Relaxed structures from a DFT study of the etch step *AlF + *O + HF(g) → *AlF-F + *O-H (HF splitting its H-F bond) on fluorinated α-Al2O3(0001), with 5.1 terminal F and 5.1 bridging F per nm²

They can include metastable forms, forms that only their symmetry keeps from distorting, and reference structures, such as a clean host or a free molecule. Many lattices were held, and may come from another functional. Learned potentials proposed many of the starting structures, and made any amorphous part.

A slab (56 Al, 29 F, 1 H and 70 O atoms), relaxed in r2SCAN+rVV10 with the first 42 atoms held:
156
Lattice="12.5758 0 0 -6.2879 10.891 0 0 0 25" pbc="T T F"
F 8.126 1.446 6.001
F 3.639 3.002 6.001
F -0.848 4.56 6
F 7.23 6.113 6.001
F 2.74 7.672 6
F -1.755 9.225 6
F 6.331 10.783 6
Al 0.031 0.167 7.603
Al 8.114 1.724 7.604
Al 3.624 3.28 7.603
Al -0.867 4.836 7.604
Al 7.217 6.391 7.604
Al 2.726 7.947 7.604
Al -1.766 9.503 7.603
F 8.436 0.029 8.319
F 3.944 1.584 8.319
F -0.547 3.14 8.318
F 7.538 4.697 8.318
F 3.046 6.253 8.318
F -1.445 7.808 8.318
F 6.639 9.364 8.318
O 11.106 0.622 8.385
O 1.325 1.072 8.357
O 6.614 2.178 8.385
O 9.409 2.628 8.357
O 2.123 3.734 8.385
O 4.918 4.184 8.357
O -2.368 5.29 8.385
O 0.427 5.74 8.357
O 5.716 6.846 8.385
O -4.065 7.295 8.357
O 1.225 8.402 8.385
O 4.02 8.852 8.357
O -3.267 9.957 8.384
O -0.472 10.407 8.357
Al 5.508 1.033 9.221
Al 1.017 2.589 9.221
Al 9.102 4.145 9.221
Al 4.61 5.701 9.221
Al 0.118 7.257 9.221
Al -4.372 8.813 9.221
Al 3.712 10.369 9.221
Al 2.661 0.468 9.543
Al 10.748 2.026 9.542
Al 6.258 3.584 9.538
Al 1.761 5.138 9.54
Al -2.725 6.695 9.541
Al 5.359 8.251 9.538
Al 0.865 9.805 9.54
O 4.289 0.111 10.464
O 6.81 0.525 10.485
O 9.607 0.899 10.461
O -0.198 1.668 10.473
O 2.319 2.077 10.486
O 5.119 2.454 10.459
O 7.883 3.226 10.462
O 10.409 3.637 10.49
O 0.627 4.01 10.468
O 3.393 4.781 10.456
O 5.918 5.196 10.484
O 8.716 5.567 10.466
O -1.099 6.334 10.468
O 1.422 6.749 10.484
O 4.223 7.123 10.461
O 6.988 7.893 10.464
O -3.068 8.308 10.488
O -0.273 8.679 10.465
O 2.492 9.447 10.461
O 5.017 9.858 10.482
O -4.763 10.239 10.472
Al 0.008 0.01 11.299
Al 8.095 1.567 11.29
Al 3.606 3.123 11.267
Al -0.882 4.679 11.306
Al 7.205 6.239 11.294
Al 2.71 7.79 11.288
Al -1.783 9.347 11.298
Al 5.372 1.027 11.815
Al 0.89 2.585 11.834
Al 8.974 4.15 11.813
Al 4.485 5.704 11.806
Al -0.015 7.256 11.815
Al -4.499 8.815 11.822
Al 3.576 10.364 11.811
O 8.351 0.139 12.641
O 11.157 0.511 12.603
O 3.863 1.694 12.643
O 6.663 2.071 12.616
O 9.179 2.486 12.634
O 2.188 3.632 12.608
O 4.711 4.044 12.624
O 7.465 4.811 12.645
O -2.307 5.175 12.632
O 0.209 5.596 12.648
O 2.97 6.365 12.631
O 5.772 6.738 12.617
O 8.296 7.152 12.646
O 1.273 8.295 12.62
O 3.794 8.707 12.635
O 6.561 9.475 12.647
O -3.223 9.861 12.636
O -0.699 10.264 12.646
O 1.098 0.947 12.696
O -0.613 3.254 12.667
O -1.524 7.92 12.65
Al 10.779 2.134 13.537
Al 2.717 0.6 13.63
Al 6.337 3.685 13.572
Al 1.832 5.247 13.552
Al -2.65 6.785 13.58
Al 5.421 8.336 13.572
Al 0.928 9.901 13.574
Al 3.533 3.136 13.821
Al 7.953 1.554 13.884
Al -0.984 4.652 13.917
Al 7.076 6.23 13.886
Al 2.587 7.791 13.875
Al -1.922 9.346 13.886
Al 6.169 10.874 13.886
O 6.842 0.416 14.725
O -0.604 1.44 14.736
O 7.667 3.079 14.747
O 10.451 3.527 14.728
O 3.184 4.638 14.727
O 5.958 5.089 14.722
O 1.485 6.652 14.719
O -3.019 8.197 14.732
O 5.052 9.728 14.716
F 9.468 0.999 14.8
O 2.465 2.051 14.786
F 5.084 2.586 14.763
F 8.641 5.678 14.799
O -1.306 6.183 14.761
F 4.15 7.229 14.762
O 6.771 7.748 14.75
F -0.349 8.792 14.798
O 2.268 9.301 14.754
F -4.841 10.37 14.81
O -2.224 10.859 14.77
F 0.648 4.178 14.853
Al 5.354 0.893 15.506
Al 8.955 3.982 15.511
Al 4.468 5.543 15.533
Al -0.015 7.104 15.503
Al -4.52 8.658 15.511
Al 3.562 10.211 15.501
H -0.439 1.751 15.658
Al 1.698 3.043 16.014
F 0.38 2.365 16.791
F 5.317 1.212 17.103
F 2.656 3.777 17.128
F 8.937 4.239 17.118
F 4.532 5.986 17.096
F -0.019 7.346 17.113
F -4.533 8.934 17.115
F 3.589 10.521 17.1

A slab (56 Al, 29 F, 1 H and 70 O atoms), relaxed in r2SCAN+rVV10 with the first 42 atoms held:
156
Lattice="12.5758 0 0 -6.2879 10.891 0 0 0 25" pbc="T T F"
F 8.126 1.446 6.001
F 3.639 3.002 6.001
F -0.848 4.56 6
F 7.23 6.113 6.001
F 2.74 7.672 6
F -1.755 9.225 6
F 6.331 10.783 6
Al 0.031 0.167 7.603
Al 8.114 1.724 7.604
Al 3.624 3.28 7.603
Al -0.867 4.836 7.604
Al 7.217 6.391 7.604
Al 2.726 7.947 7.604
Al -1.766 9.503 7.603
F 8.436 0.029 8.319
F 3.944 1.584 8.319
F -0.547 3.14 8.318
F 7.538 4.697 8.318
F 3.046 6.253 8.318
F -1.445 7.808 8.318
F 6.639 9.364 8.318
O 11.106 0.622 8.385
O 1.325 1.072 8.357
O 6.614 2.178 8.385
O 9.409 2.628 8.357
O 2.123 3.734 8.385
O 4.918 4.184 8.357
O -2.368 5.29 8.385
O 0.427 5.74 8.357
O 5.716 6.846 8.385
O -4.065 7.295 8.357
O 1.225 8.402 8.385
O 4.02 8.852 8.357
O -3.267 9.957 8.384
O -0.472 10.407 8.357
Al 5.508 1.033 9.221
Al 1.017 2.589 9.221
Al 9.102 4.145 9.221
Al 4.61 5.701 9.221
Al 0.118 7.257 9.221
Al -4.372 8.813 9.221
Al 3.712 10.369 9.221
Al 2.664 0.474 9.537
Al 10.748 2.029 9.54
Al 6.253 3.58 9.544
Al 1.764 5.137 9.543
Al -2.726 6.692 9.538
Al 5.355 8.248 9.541
Al 0.867 9.806 9.54
O 4.289 0.111 10.466
O 6.813 0.526 10.488
O 9.611 0.899 10.466
O -0.202 1.667 10.46
O 2.324 2.079 10.486
O 5.117 2.453 10.47
O 7.883 3.223 10.467
O 10.405 3.64 10.486
O 0.629 4.009 10.464
O 3.392 4.78 10.467
O 5.914 5.191 10.487
O 8.713 5.568 10.467
O -1.104 6.34 10.457
O 1.425 6.754 10.48
O 4.222 7.122 10.469
O 6.985 7.887 10.466
O -3.07 8.304 10.487
O -0.271 8.681 10.465
O 2.494 9.447 10.465
O 5.017 9.861 10.485
O -4.759 10.232 10.462
Al 0.019 0.014 11.276
Al 8.102 1.568 11.296
Al 3.603 3.124 11.306
Al -0.88 4.684 11.299
Al 7.2 6.227 11.29
Al 2.708 7.786 11.296
Al -1.781 9.346 11.289
Al 5.379 1.034 11.815
Al 0.885 2.593 11.822
Al 8.979 4.138 11.818
Al 4.466 5.693 11.825
Al -0.011 7.257 11.81
Al -4.503 8.806 11.805
Al 3.578 10.368 11.812
O 8.358 0.142 12.65
O 11.151 0.521 12.624
O 1.101 0.927 12.636
O 6.666 2.07 12.627
O -0.63 3.248 12.634
O 2.185 3.616 12.622
O 7.462 4.807 12.647
O -2.315 5.178 12.628
O 0.199 5.618 12.616
O 5.767 6.736 12.628
O -1.526 7.923 12.645
O 1.275 8.301 12.621
O 3.797 8.71 12.642
O 6.557 9.467 12.636
O -3.216 9.842 12.623
O -0.692 10.267 12.646
O 3.869 1.693 12.657
O 9.191 2.483 12.653
O 4.698 4.039 12.651
O 2.956 6.358 12.658
O 8.291 7.156 12.658
Al 2.734 0.569 13.559
Al 10.835 2.137 13.591
Al 6.318 3.679 13.573
Al 1.796 5.218 13.619
Al -2.646 6.778 13.568
Al 5.415 8.343 13.56
Al 0.937 9.905 13.577
Al 12.447 0.011 13.849
Al 7.976 1.564 13.885
Al 3.451 3.113 13.908
Al -0.977 4.669 13.898
Al 7.076 6.219 13.879
Al 2.576 7.781 13.88
Al -1.895 9.336 13.874
O 6.862 0.423 14.733
O 10.464 3.533 14.733
F 0.59 4.222 14.662
O 5.972 5.087 14.732
O 1.477 6.668 14.745
O -3.003 8.194 14.75
O 5.084 9.747 14.723
F -4.821 10.334 14.71
F 9.538 1.008 14.81
O -0.406 1.495 14.783
O 2.374 1.944 14.762
F 5.043 2.563 14.802
O 7.665 3.079 14.759
O 3.186 4.637 14.768
F 8.641 5.684 14.795
O -1.322 6.196 14.753
F 4.158 7.244 14.787
O 6.764 7.733 14.775
F -0.339 8.795 14.787
O 2.284 9.307 14.753
O -2.223 10.84 14.759
Al -4.518 8.676 15.419
Al 5.355 0.872 15.499
Al 8.963 3.988 15.502
Al 4.47 5.549 15.506
Al -0.028 7.089 15.518
Al 3.581 10.207 15.499
Al 0.926 2.128 15.76
F 1.144 0.735 16.996
F 0.747 3.234 16.959
F -4.608 9.304 16.986
H -4.902 10.652 17.043
F 5.276 1.12 17.111
F 8.925 4.281 17.107
F 4.498 5.87 17.106
F -0.097 7.428 17.112
F 3.634 10.452 17.112

A slab (56 Al, 29 F, 1 H and 70 O atoms), relaxed in r2SCAN+rVV10 with the first 42 atoms held:
156
Lattice="12.5758 0 0 -6.2879 10.891 0 0 0 25" pbc="T T F"
F 8.126 1.446 6.001
F 3.639 3.002 6.001
F -0.848 4.56 6
F 7.23 6.113 6.001
F 2.74 7.672 6
F -1.755 9.225 6
F 6.331 10.783 6
Al 0.031 0.167 7.603
Al 8.114 1.724 7.604
Al 3.624 3.28 7.603
Al -0.867 4.836 7.604
Al 7.217 6.391 7.604
Al 2.726 7.947 7.604
Al -1.766 9.503 7.603
F 8.436 0.029 8.319
F 3.944 1.584 8.319
F -0.547 3.14 8.318
F 7.538 4.697 8.318
F 3.046 6.253 8.318
F -1.445 7.808 8.318
F 6.639 9.364 8.318
O 11.106 0.622 8.385
O 1.325 1.072 8.357
O 6.614 2.178 8.385
O 9.409 2.628 8.357
O 2.123 3.734 8.385
O 4.918 4.184 8.357
O -2.368 5.29 8.385
O 0.427 5.74 8.357
O 5.716 6.846 8.385
O -4.065 7.295 8.357
O 1.225 8.402 8.385
O 4.02 8.852 8.357
O -3.267 9.957 8.384
O -0.472 10.407 8.357
Al 5.508 1.033 9.221
Al 1.017 2.589 9.221
Al 9.102 4.145 9.221
Al 4.61 5.701 9.221
Al 0.118 7.257 9.221
Al -4.372 8.813 9.221
Al 3.712 10.369 9.221
Al 2.663 0.471 9.54
Al 10.747 2.027 9.54
Al 6.254 3.582 9.542
Al 1.764 5.138 9.541
Al -2.727 6.693 9.539
Al 5.357 8.249 9.541
Al 0.866 9.806 9.541
O 4.29 0.111 10.465
O 6.813 0.526 10.487
O 9.61 0.899 10.466
O -0.201 1.665 10.463
O 2.322 2.079 10.485
O 5.118 2.454 10.467
O 7.882 3.223 10.466
O 10.404 3.638 10.484
O 0.628 4.01 10.462
O 3.392 4.78 10.464
O 5.914 5.193 10.486
O 8.712 5.566 10.464
O -1.101 6.336 10.461
O 1.424 6.751 10.484
O 4.22 7.122 10.467
O 6.985 7.89 10.465
O -3.069 8.305 10.486
O -0.271 8.679 10.465
O 2.493 9.447 10.466
O 5.016 9.861 10.487
O -4.761 10.234 10.464
Al 0.016 0.01 11.292
Al 8.099 1.567 11.294
Al 3.605 3.123 11.296
Al -0.883 4.679 11.291
Al 7.2 6.233 11.292
Al 2.709 7.788 11.295
Al -1.782 9.346 11.293
Al 5.375 1.031 11.816
Al 0.886 2.588 11.816
Al 8.972 4.143 11.815
Al 4.473 5.697 11.819
Al -0.012 7.255 11.812
Al -4.503 8.81 11.814
Al 3.58 10.366 11.815
O 11.154 0.518 12.625
O 1.102 0.932 12.649
O 6.663 2.07 12.625
O 9.187 2.484 12.646
O -0.632 3.252 12.629
O 2.181 3.623 12.615
O 4.697 4.04 12.646
O 7.459 4.808 12.647
O -2.319 5.183 12.623
O 0.202 5.604 12.633
O 5.764 6.738 12.623
O 8.289 7.152 12.646
O -1.524 7.921 12.644
O 1.274 8.296 12.624
O 3.797 8.708 12.646
O 6.559 9.478 12.641
O -3.216 9.851 12.622
O -0.693 10.266 12.648
O 8.357 0.14 12.65
O 3.865 1.695 12.653
O 2.961 6.36 12.652
Al 2.728 0.571 13.579
Al 10.821 2.133 13.57
Al 6.321 3.681 13.573
Al 1.814 5.223 13.591
Al -2.655 6.79 13.57
Al 5.425 8.351 13.569
Al 0.933 9.904 13.576
Al 12.459 0.014 13.88
Al 7.971 1.562 13.884
Al 3.471 3.119 13.886
Al -0.999 4.671 13.882
Al 7.071 6.229 13.88
Al 2.577 7.78 13.883
Al -1.911 9.34 13.881
O 6.861 0.422 14.734
O 2.373 1.981 14.747
O 10.457 3.535 14.723
F 0.578 4.13 14.704
O 5.965 5.089 14.729
O 1.469 6.647 14.735
O -3.017 8.196 14.726
O 5.071 9.757 14.728
F 9.532 1.011 14.802
O -0.423 1.532 14.76
F 5.046 2.569 14.796
O 7.662 3.079 14.756
O 3.177 4.636 14.758
F 8.635 5.681 14.799
O -1.319 6.188 14.754
F 4.147 7.241 14.797
O 6.762 7.745 14.753
F -0.345 8.793 14.791
O 2.275 9.3 14.759
F -4.829 10.333 14.768
O -2.221 10.853 14.759
Al 5.357 0.877 15.503
Al 8.958 3.99 15.5
Al 4.464 5.548 15.504
Al -0.031 7.096 15.511
Al -4.518 8.65 15.499
Al 3.569 10.211 15.502
Al 0.881 2.363 15.6
F 1.114 0.825 16.92
F 0.749 3.203 17.03
F 5.307 1.145 17.113
F 8.944 4.24 17.112
F 4.451 5.825 17.112
F -0.062 7.403 17.113
F -4.534 8.91 17.111
F 3.584 10.494 17.111
H 1.02 1.263 17.746

A slab (56 Al, 29 F, 1 H and 70 O atoms), relaxed in r2SCAN+rVV10 with the first 42 atoms held:
156
Lattice="12.5758 0 0 -6.2879 10.891 0 0 0 25" pbc="T T F"
F 8.126 1.446 6.001
F 3.639 3.002 6.001
F -0.848 4.56 6
F 7.23 6.113 6.001
F 2.74 7.672 6
F -1.755 9.225 6
F 6.331 10.783 6
Al 0.031 0.167 7.603
Al 8.114 1.724 7.604
Al 3.624 3.28 7.603
Al -0.867 4.836 7.604
Al 7.217 6.391 7.604
Al 2.726 7.947 7.604
Al -1.766 9.503 7.603
F 8.436 0.029 8.319
F 3.944 1.584 8.319
F -0.547 3.14 8.318
F 7.538 4.697 8.318
F 3.046 6.253 8.318
F -1.445 7.808 8.318
F 6.639 9.364 8.318
O 11.106 0.622 8.385
O 1.325 1.072 8.357
O 6.614 2.178 8.385
O 9.409 2.628 8.357
O 2.123 3.734 8.385
O 4.918 4.184 8.357
O -2.368 5.29 8.385
O 0.427 5.74 8.357
O 5.716 6.846 8.385
O -4.065 7.295 8.357
O 1.225 8.402 8.385
O 4.02 8.852 8.357
O -3.267 9.957 8.384
O -0.472 10.407 8.357
Al 5.508 1.033 9.221
Al 1.017 2.589 9.221
Al 9.102 4.145 9.221
Al 4.61 5.701 9.221
Al 0.118 7.257 9.221
Al -4.372 8.813 9.221
Al 3.712 10.369 9.221
Al 2.663 0.471 9.54
Al 10.747 2.027 9.539
Al 6.254 3.581 9.542
Al 1.765 5.138 9.541
Al -2.727 6.693 9.539
Al 5.357 8.249 9.54
Al 0.867 9.806 9.541
O 4.29 0.112 10.466
O 6.813 0.525 10.486
O 9.609 0.899 10.464
O -0.201 1.666 10.462
O 2.322 2.081 10.487
O 5.116 2.454 10.468
O 7.881 3.224 10.464
O 10.404 3.639 10.484
O 0.629 4.011 10.462
O 3.39 4.779 10.467
O 5.914 5.192 10.486
O 8.711 5.567 10.464
O -1.1 6.337 10.461
O 1.424 6.752 10.488
O 4.22 7.122 10.467
O 6.985 7.891 10.463
O -3.068 8.305 10.486
O -0.268 8.679 10.466
O 2.493 9.446 10.467
O 5.015 9.86 10.486
O -4.76 10.234 10.462
Al 0.017 0.009 11.289
Al 8.098 1.567 11.29
Al 3.605 3.123 11.301
Al -0.882 4.68 11.29
Al 7.199 6.234 11.292
Al 2.711 7.788 11.298
Al -1.78 9.345 11.293
Al 5.371 1.031 11.817
Al 0.886 2.587 11.814
Al 8.969 4.146 11.813
Al 4.473 5.696 11.819
Al -0.009 7.256 11.815
Al -4.5 8.81 11.813
Al 3.58 10.366 11.812
O 11.154 0.517 12.616
O 1.104 0.93 12.644
O 6.66 2.07 12.622
O 9.184 2.484 12.64
O -0.631 3.26 12.625
O 2.173 3.622 12.625
O 4.692 4.039 12.647
O 7.458 4.809 12.646
O -2.32 5.186 12.62
O 0.204 5.604 12.639
O 5.765 6.738 12.62
O 8.288 7.152 12.642
O -1.521 7.922 12.642
O 1.278 8.299 12.634
O 3.796 8.709 12.648
O 6.564 9.479 12.636
O -3.214 9.852 12.62
O -0.692 10.266 12.646
O 8.359 0.139 12.652
O 3.86 1.694 12.658
O 2.964 6.362 12.653
Al 10.818 2.139 13.55
Al 2.725 0.565 13.585
Al 6.316 3.683 13.572
Al 1.82 5.229 13.589
Al -2.657 6.795 13.568
Al 5.433 8.35 13.559
Al 0.931 9.905 13.579
Al 12.468 0.017 13.877
Al 7.964 1.565 13.878
Al 3.461 3.109 13.898
Al -1.007 4.676 13.881
Al 7.071 6.229 13.883
Al 2.583 7.782 13.893
Al -1.909 9.342 13.88
O 6.863 0.421 14.73
O -0.434 1.545 14.726
O 10.45 3.536 14.713
F 0.559 4.127 14.742
O 5.96 5.089 14.727
O 1.469 6.648 14.736
O 6.764 7.749 14.748
O -3.018 8.2 14.716
O 5.075 9.756 14.704
F 9.523 1.015 14.805
O 2.352 1.964 14.753
F 5.038 2.568 14.8
O 7.658 3.079 14.751
O 3.171 4.632 14.759
F 8.633 5.68 14.801
O -1.321 6.192 14.754
F 4.146 7.236 14.8
F -0.339 8.796 14.786
O 2.284 9.304 14.783
F -4.824 10.337 14.778
O -2.215 10.855 14.759
Al 5.361 0.877 15.509
Al 8.953 3.986 15.5
Al 4.461 5.54 15.51
Al -0.033 7.099 15.513
Al -4.516 8.649 15.507
Al 3.59 10.229 15.475
Al 0.849 2.396 15.565
F 0.18 0.324 17.064
F 5.367 1.161 17.114
F 0.848 3.009 17.078
F 8.947 4.214 17.114
F 4.452 5.82 17.115
F -0.052 7.421 17.11
F -4.48 8.818 17.125
F 3.83 10.587 17.073
H 11.866 0.185 17.331

A slab (56 Al, 29 F, 1 H and 70 O atoms), relaxed in r2SCAN+rVV10 with the first 42 atoms held:
156
Lattice="12.5758 0 0 -6.2879 10.891 0 0 0 25" pbc="T T F"
F 8.126 1.446 6.001
F 3.639 3.002 6.001
F -0.848 4.56 6
F 7.23 6.113 6.001
F 2.74 7.672 6
F -1.755 9.225 6
F 6.331 10.783 6
Al 0.031 0.167 7.603
Al 8.114 1.724 7.604
Al 3.624 3.28 7.603
Al -0.867 4.836 7.604
Al 7.217 6.391 7.604
Al 2.726 7.947 7.604
Al -1.766 9.503 7.603
F 8.436 0.029 8.319
F 3.944 1.584 8.319
F -0.547 3.14 8.318
F 7.538 4.697 8.318
F 3.046 6.253 8.318
F -1.445 7.808 8.318
F 6.639 9.364 8.318
O 11.106 0.622 8.385
O 1.325 1.072 8.357
O 6.614 2.178 8.385
O 9.409 2.628 8.357
O 2.123 3.734 8.385
O 4.918 4.184 8.357
O -2.368 5.29 8.385
O 0.427 5.74 8.357
O 5.716 6.846 8.385
O -4.065 7.295 8.357
O 1.225 8.402 8.385
O 4.02 8.852 8.357
O -3.267 9.957 8.384
O -0.472 10.407 8.357
Al 5.508 1.033 9.221
Al 1.017 2.589 9.221
Al 9.102 4.145 9.221
Al 4.61 5.701 9.221
Al 0.118 7.257 9.221
Al -4.372 8.813 9.221
Al 3.712 10.369 9.221
Al 10.75 2.017 9.543
Al 6.258 3.58 9.534
Al 1.765 5.138 9.536
Al -2.724 6.687 9.537
Al 5.364 8.263 9.544
Al 0.863 9.804 9.544
Al 2.64 0.463 9.557
O 9.578 0.892 10.431
O -0.206 1.693 10.449
O 2.346 2.11 10.446
O 4.285 0.108 10.472
O 6.805 0.516 10.491
O 5.126 2.454 10.461
O 7.88 3.221 10.462
O 10.406 3.631 10.5
O 0.629 4.026 10.471
O 3.396 4.788 10.463
O 5.915 5.191 10.485
O 8.72 5.558 10.463
O -1.099 6.33 10.48
O 1.419 6.75 10.5
O 4.225 7.128 10.47
O 6.996 7.87 10.468
O -3.053 8.294 10.487
O -0.272 8.673 10.481
O 2.488 9.434 10.479
O 5.025 9.851 10.505
O -4.773 10.215 10.475
Al 8.096 1.558 11.279
Al 3.618 3.121 11.271
Al -0.884 4.67 11.306
Al 7.211 6.214 11.285
Al 2.714 7.788 11.296
Al -1.778 9.351 11.314
Al -0.019 0.078 11.429
Al 5.354 1.025 11.816
Al 0.91 2.595 11.788
Al 8.979 4.113 11.819
Al 4.488 5.705 11.802
Al -0.026 7.25 11.83
Al -4.446 8.763 11.757
Al 3.582 10.365 11.808
O 11.101 0.503 12.549
O 1.171 0.997 12.532
O 3.858 1.705 12.644
O 6.645 2.06 12.617
O 9.173 2.452 12.639
O 2.175 3.658 12.615
O 4.697 4.047 12.635
O 7.455 4.789 12.637
O -2.314 5.157 12.635
O 2.977 6.383 12.639
O 5.764 6.74 12.623
O 8.3 7.123 12.644
O 6.621 9.4 12.639
O -3.234 9.827 12.623
O 8.336 0.112 12.664
O -0.582 3.23 12.693
O 0.204 5.58 12.68
O -1.537 7.906 12.685
O 1.263 8.294 12.66
O 3.796 8.717 12.7
O -0.721 10.258 12.657
H -5.623 9.94 13.391
Al 2.632 0.578 13.548
Al 10.887 1.996 13.519
Al 1.857 5.26 13.529
Al 6.316 3.666 13.56
Al -2.672 6.771 13.604
Al 5.43 8.344 13.61
Al 0.884 9.903 13.573
Al 3.484 3.131 13.848
Al 7.947 1.553 13.858
Al -1.04 4.615 13.906
Al 7.065 6.199 13.86
Al 2.575 7.789 13.9
Al -1.998 9.332 13.923
O 6.833 0.412 14.732
O 2.388 2.026 14.722
O 7.636 3.056 14.749
O 10.439 3.447 14.699
O 3.158 4.641 14.742
O 5.954 5.065 14.718
O 1.463 6.627 14.727
F -4.885 10.491 14.681
O -0.529 1.404 14.841
F 5.029 2.575 14.795
F 8.636 5.623 14.789
O -1.335 6.14 14.782
F 4.126 7.217 14.814
O 6.755 7.686 14.764
O -3.076 8.182 14.788
F -0.381 8.777 14.823
O 2.25 9.286 14.845
O 5.093 9.666 14.815
O -2.268 10.869 14.755
F 9.443 0.982 14.86
F 0.472 4.009 15.046
Al 0.84 2.306 15.386
Al 3.57 10.238 15.405
Al 5.32 0.881 15.48
Al 8.957 3.929 15.489
Al 4.462 5.53 15.493
Al -0.047 7.079 15.495
Al -4.531 8.218 15.839
Al 6.161 10.772 15.789
F -5.492 9.512 16.694
F 0.801 1.222 16.787
F 4.487 10.809 16.8
F 5.311 1.13 17.098
F 9.013 4.037 17.117
F 4.419 5.79 17.107
F 8.359 7.239 17.121
F -0.001 7.321 17.112

A slab (56 Al, 29 F, 1 H and 70 O atoms), relaxed in r2SCAN+rVV10 with the first 42 atoms held:
156
Lattice="12.5758 0 0 -6.2879 10.891 0 0 0 25" pbc="T T F"
F 8.126 1.446 6.001
F 3.639 3.002 6.001
F -0.848 4.56 6
F 7.23 6.113 6.001
F 2.74 7.672 6
F -1.755 9.225 6
F 6.331 10.783 6
Al 0.031 0.167 7.603
Al 8.114 1.724 7.604
Al 3.624 3.28 7.603
Al -0.867 4.836 7.604
Al 7.217 6.391 7.604
Al 2.726 7.947 7.604
Al -1.766 9.503 7.603
F 8.436 0.029 8.319
F 3.944 1.584 8.319
F -0.547 3.14 8.318
F 7.538 4.697 8.318
F 3.046 6.253 8.318
F -1.445 7.808 8.318
F 6.639 9.364 8.318
O 11.106 0.622 8.385
O 1.325 1.072 8.357
O 6.614 2.178 8.385
O 9.409 2.628 8.357
O 2.123 3.734 8.385
O 4.918 4.184 8.357
O -2.368 5.29 8.385
O 0.427 5.74 8.357
O 5.716 6.846 8.385
O -4.065 7.295 8.357
O 1.225 8.402 8.385
O 4.02 8.852 8.357
O -3.267 9.957 8.384
O -0.472 10.407 8.357
Al 5.508 1.033 9.221
Al 1.017 2.589 9.221
Al 9.102 4.145 9.221
Al 4.61 5.701 9.221
Al 0.118 7.257 9.221
Al -4.372 8.813 9.221
Al 3.712 10.369 9.221
Al 2.649 0.467 9.543
Al 6.26 3.585 9.534
Al 1.763 5.137 9.533
Al -2.732 6.693 9.539
Al 0.855 9.803 9.535
Al 10.755 2.013 9.555
Al 5.363 8.263 9.553
O 6.991 7.872 10.446
O 4.288 0.115 10.463
O 6.808 0.523 10.486
O 9.599 0.894 10.479
O -0.22 1.656 10.502
O 2.341 2.106 10.45
O 5.131 2.459 10.457
O 7.883 3.219 10.471
O 10.403 3.631 10.499
O 0.62 4.012 10.467
O 3.392 4.79 10.46
O 5.914 5.193 10.487
O 8.713 5.559 10.467
O -1.102 6.328 10.474
O 1.416 6.74 10.488
O 4.219 7.129 10.466
O -3.065 8.292 10.484
O -0.28 8.675 10.463
O 2.477 9.431 10.462
O 5.004 9.874 10.516
O -4.758 10.223 10.46
Al 8.087 1.566 11.31
Al 3.619 3.133 11.261
Al -0.889 4.674 11.297
Al 7.2 6.235 11.291
Al 2.703 7.774 11.295
Al -1.796 9.345 11.286
Al -6.218 10.873 11.453
Al 5.382 1.032 11.801
Al 0.889 2.589 11.796
Al 8.961 4.136 11.816
Al 4.495 5.721 11.812
Al -0.029 7.254 11.816
Al -4.524 8.793 11.812
Al 3.514 10.329 11.774
O 8.317 0.142 12.636
O 1.172 0.998 12.565
O 3.883 1.727 12.614
O 6.66 2.072 12.625
O 2.162 3.656 12.618
O 4.694 4.056 12.636
O -2.327 5.173 12.631
O 2.979 6.388 12.635
O 5.764 6.756 12.624
O 1.263 8.288 12.606
O 6.596 9.442 12.62
O -3.234 9.844 12.605
O -0.724 10.261 12.641
O 11.044 0.464 12.691
O 9.187 2.474 12.664
O -0.617 3.249 12.688
O 7.453 4.802 12.65
O 0.196 5.584 12.665
O 8.285 7.136 12.651
O -1.54 7.916 12.654
O 3.802 8.735 12.683
Al 2.698 0.607 13.431
Al 1.854 5.277 13.527
H 4.979 10.804 13.493
Al 10.8 2.131 13.573
Al 6.319 3.679 13.569
Al -2.678 6.789 13.57
Al 5.486 8.465 13.594
Al 0.893 9.905 13.554
Al 3.488 3.149 13.845
Al 7.946 1.53 13.92
Al -1.039 4.673 13.898
Al 7.031 6.233 13.872
Al 2.579 7.814 13.89
Al -1.97 9.342 13.88
O 6.772 0.416 14.718
O -0.488 1.51 14.73
O 2.396 1.988 14.692
O 10.428 3.522 14.739
O 3.141 4.643 14.744
O 5.935 5.083 14.72
O 1.452 6.645 14.703
O -3.06 8.195 14.735
O 2.189 9.325 14.712
O -2.329 10.864 14.719
F 5.012 2.575 14.793
O 7.633 3.068 14.762
F 8.604 5.674 14.817
O -1.341 6.187 14.763
F 4.1 7.239 14.837
O 6.726 7.729 14.787
F -0.411 8.79 14.815
F 9.399 0.943 14.921
O 4.963 9.793 14.862
F 0.486 4.069 15.004
Al 0.877 2.385 15.352
Al 5.264 0.869 15.475
Al 8.92 3.981 15.507
Al 4.438 5.559 15.5
Al -0.04 7.109 15.496
F -5.087 10.166 15.611
Al -4.517 8.441 15.668
Al 12.211 0.118 15.804
Al 3.389 10.046 15.786
F 0.683 1.421 16.798
F 10.857 0.231 16.862
F 5.214 1.094 17.092
F 8.949 4.189 17.124
F 4.42 5.698 17.125
F -0.053 7.282 17.117
F 3.05 9.182 17.152
F -4.445 8.171 17.279
